Computed values

Calculations on neutral hydrogen in an interstitial position in Mn6N (space group C2/m) (28 atoms per supercell) with PBEsol+DMFT yield a largest lasting moment of a d shell in the paramagnet of 0.591 μB and a largest instantaneous moment of a d shell of 2.153 μB.
Calculations on ScCr2Ga4 (space group I4/mmm) with SOGGA yield a magnetic moment of 0.1 μB/atom.
Calculations on substitutional copper on the cadmium site in Ca2CdAsSb (space group Cmc21) (on 1 of 6 sublattice sites) with MACE-MPA-0 (machine-learned potential) yield a substitution energy of 0.4 eV.
Calculations on substitutional tin on the silicon site in Fe2Si (space group P-3m1) (on 1 of 12 sublattice sites) with SevenNet-0 (machine-learned potential) yield a substitution energy of 2.1 eV.
With r2SCAN, we obtain for a neutral vacant carbon site (next to 6 Ti) in Hf2Ti3Al2C3 (space group R-3m) (pure-element reservoirs, 40-atom supercell) a formation energy of 3.4 eV.
With SOGGA, we obtain for neutral nitrogen in an interstitial position in RhPt4Al5 (space group P4/m) (pure-element reservoirs, 30-atom supercell) (remark: doubtful: it includes the strain energy of another functional's geometry) a formation energy of 1.0 eV.
Calculations on the NdCo2B2 (100) surface (space group I4/mmm) (3.5 Å slab) with PBEsol+SOC yield a work function of 3.0 eV.
With PBEsol, we obtain for a neutral vacant sulfur site in BaCu3S3 (space group Pm-3n) (28 atoms per supercell) a density of states within about 0.4 eV of the Fermi level of 0.360 states/eV per atom.
Calculations on Sb6Se6TeS2 (space group Cm) with rev-vdW-DF2 yield an energy of mixing from Sb2Se2Te and Sb2Se2S in the R3m structure of 3.590 meV/atom.
Calculations on the Pd3Cu (0001) surface (space group P63/mmc) (11.1 Å slab) with PBEsol yield a calculated band gap of 0.0 eV.
With r2SCAN+SOC, we obtain for the Sc2HfCu (110) surface (space group P4/mmm) (8.9 Å slab) a work function of 3.2 eV.
With LDA, we obtain for HfSe2 (space group R-3m) a calculated band gap of 0.2 eV. Experiment gives HfSe2 (1T) a band gap of 1.1 eV (indirect).
With PBEsol, we obtain for the Co4Pd (11-20) surface (space group R-3m) (5.1 Å slab) a magnetic moment of 1.5 μB/atom.
With r2SCAN, we obtain for a film with its surfaces parallel to the (110) planes of Ti4AgZn (approximately 8 Å thick, with Li on the outermost Ag sites) a density of states within about 0.2 eV of the Fermi level of 0.697 states/eV per atom, a spin polarisation near the Fermi level of 9.82 % and a largest spin moment on one atom of 1.222 μB.
Calculations on substitutional cobalt on the nickel site in ScRhNiZn (space group F-43m) (on 1 of 8 sublattice sites) with r2SCAN yield a substitution energy of 0.4 eV.
Calculations on IrWO5 (space group Amm2) with PET-MAD-S 1.6 (machine-learned potential) yield a bulk modulus of 209 GPa.